RbNa9Pt14Cu5Au (C2/m) / r2SCAN meta-GGA / volume 17 Å³ per atom
NaSr3Ge2Ta2O12 (Pn-3m) / r2SCAN meta-GGA / volume 12 Å³ per atom